Simulation summary

B on C's site next to N on C's site in 4H-SiC in P63mc (4H polytype, charge +1, spin 1/2, on the hexagonal site of C and the quasi-cubic site of C, about C1 symmetry, nucleus: C with 4 Si at 1.89 to 1.91 Å, 3.07 Å from the atom with the most spin) was studied in PBEsol on HSE06 geometries, where its isotropic ¹³C hyperfine coupling a equals 9.39 MHz, its axial ¹³C hyperfine coupling b (A∥ = a + 2b) equals 9.21 MHz and its net spin on the atom (in its Voronoi cell) equals 0.086 electrons.